First-principles data

CdMgS2O8 (Amm2)
functional: r²SCAN+D4
remark: doubtful: it includes the strain energy of another functional's geometry
ΔH_mix relative to MgSO4 (Cmcm) and CdSO4 (Cmcm): 29.55 meV atom⁻¹